Calculated properties

When the point defect V(Br)⁰ in tetragonal Cs₂BrClF₂ (I4mm) (supercell of 30 atoms) is calculated with RS-DDH (remark: doubtful), the calculated largest spacing between adjacent energy levels near the Fermi level is 4.661 eV. We ran HSE06 on Sc6SeS5 (C2/m) and found that its mean density of states in a window of roughly ±0.4 eV centred on EF is 0.387 states/eV per atom. When the point defect Ni(Zn) in ilmenite-type TiZnO₃ (12.5% Ni doping) is calculated with PBEsol, the calculated largest spacing between adjacent energy levels near the Fermi level is 1.390 eV and the calculated occupied-unoccupied gap is 1.390 eV. In experiments on undoped TiZnO3 (R-3), the band gap is 3.1 eV. We ran HSE06 on a neutral Ge-on-Pt antisite in Ca2Pt2Ge (Fdd2) (30-atom cell, from the pure elements) (remark: doubtful: it includes the strain energy of another functional's geometry) and found that its E_form is 1.75 eV. When a (110) slab of tetragonal AlZnPdRh (P4mm) (t_film = 4.3 Å) is calculated with HSE12s, the mean density of states in a window of roughly ±0.2 eV centred on EF is 0.282 states/eV per atom. When a (001) slab of monoclinic Zn₂Mg (C2/c) (t_film = 4.8 Å) is calculated with PBEsol, the workfunction is 3.94 eV. We ran r2SCAN on the point defect Nb(Si) (site 2 of 4) in triclinic SiO₂ (P1) (12.5% Nb doping) and found that its total magnetization of the cell is 1 Bohr magnetons. When the point defect Sb(Se) (site 4 of 4) in monoclinic W₃TaS₄Se₄ (Cm) (site fraction 1/8) is calculated with SevenNet-0 (machine-learned potential) (remark: doubtful: it includes the strain energy of another functional's geometry), the substitution energy is 1.10 eV. We ran r2SCAN on triclinic AlGa₄InAs₃N₃ (P1) and found that its mean atomic volume is 16.8 Å³/atom. When cubic AlCoFe₂ (F4̄3m) is calculated with r2SCAN (remark: doubtful), the vL (polycrystal) is 5.874 km/s, the polycrystalline shear wave velocity is 2.887 km/s and the Debye temperature from elastic wave velocities is 425.7 K. When the point defect Pb(Mg) (site 2 of 3) in monoclinic Y₂Mg₉Sr (C2/m) (site fraction 1/27) is calculated with r2SCAN (remark: doubtful: it includes the strain energy of another functional's geometry), the substitution energy is -0.87 eV. We ran r2SCAN on tetragonal Au₄AgMgCa (I4̄m2) and found that its theoretical density is 11.71 g/cc, its mean NN distance is 2.817 Å, its lattice constant a is 7.104 Å, its unit cell dimension c is 5.395 Å, its Ag–neighbour distance averaged over the 10 closest atoms is 2.857 Å and its Au–neighbour distance averaged over the 10 closest atoms is 2.939 Å. We ran SevenNet-l3i5 (machine-learned potential) on a (010) slab of monoclinic SnK₂RbSb₃ (Cm) (t_film = 4.3 Å) and found that its E_surf is 0.22 J/m2. When the point defect Zr(Si)⁰ (site 2 of 3) in tetragonal Ni₃PtZr₂Si₄ (P4̄m2) (supercell of 40 atoms) is calculated with PBEsol, the mean density of states in a window of roughly ±0.4 eV centred on EF is 0.496 states/eV per atom. When an atomically thin sheet of monoclinic ScSb₅Se₃Te₆ (Cm) (thickness of 2 layers) is calculated with rVV10, the calculated minimum direct band gap is 0.481 eV. We ran r2SCAN on monoclinic Al₄Co₆Rh₅Ag (Cm) (remark: doubtful: it relaxed to a cell whose proportions differ from the given one's by over 8%) and found that its magnetic moment per atom is 0.78 μB/atom. When rhombohedral ordered TiPtGe₀.₅Si₀.₅ (R3m) is calculated with rSCAN (remark: doubtful: it includes the strain energy of another functional's geometry), the ΔEf is -0.99 eV per atom. When the point defect V(N)⁰ (next to 2 Ni) in orthorhombic NiCoCa₂N₂ (Pmmm) (24-atom supercell, elemental reference states) is calculated with PBEsol (remark: doubtful), the E_form is 3.13 eV. We ran r2SCAN on a (010) slab of monoclinic La₆GeTe₃S₂ (C2/m) (t_film = 19.3 Å) and found that its E_surf is 0.82 J/m2. When CoPd2PtSe6 (R-3) is calculated with PBEsol, the polycrystalline shear wave velocity is 1.851 km/s and the Debye temperature from elastic wave velocities is 233.5 K. We ran r²SCAN+D3(BJ)-ATM on a (112̄0) slab of trigonal AlHgSCl (P3m1) (t_film = 5.4 Å) and found that its E_surf is 0.29 J/m2. When trigonal In₂Pd₂Sc (P3̄m1) is calculated with WC, the mean density of states in a window of roughly ±0.2 eV centred on EF is 0.378 states/eV per atom. When a (101̄0) slab of hexagonal Al₃Ni₂CoZr₃ (P6̄2m) (t_film = 11.7 Å) is calculated with HSE06, the calculated band gap is 0.00 eV. When a (010) slab of orthorhombic AuLaSrSTe₂ (Cmcm) (t_film = 14.4 Å) is calculated with r2SCAN, the conduction band minimum below the vacuum level is 2.79 eV.